Calculated properties

r2SCAN+rVV10 run on BaSn12Te13 [R-3, no. 148] finished: incompressibility = 43 GPa
r2SCAN+rVV10 run on Ge2Sr [P63mc, no. 186] finished: incompressibility = 54 GPa
r2SCAN run on Al [P-3m1, no. 164] finished: incompressibility = 80 GPa [observed: Al (Fm-3m): bulk modulus 75.2 GPa]
r2SCAN run on IrNi35Te24 [Pm, no. 6] finished: incompressibility = 78 GPa
r2SCAN run on Nb3OsRe [R-3m, no. 166] finished: incompressibility = 261 GPa
r2SCAN+rVV10 run on Sc3Te4 [Cmmm] finished: incompressibility = 53 GPa
r2SCAN run on Bi2O11S4 [Cc, no. 9] finished: incompressibility = 47 GPa
r2SCAN run on FeOs2Sb [Fm-3m, no. 225] finished: incompressibility = 245 GPa
r2SCAN+rVV10 run on K4PbSnGe2 [I-4] finished: incompressibility = 17 GPa
r2SCAN run on Al2FeOs2Ti [P-3m1, no. 164] finished: incompressibility = 209 GPa
r2SCAN+rVV10 run on CaMgTe2 [Fd-3m, no. 227] finished: incompressibility = 46 GPa
r2SCAN run on Al2Bi2KRu6Ti6 [Pmm2, no. 25] finished: incompressibility = 79 GPa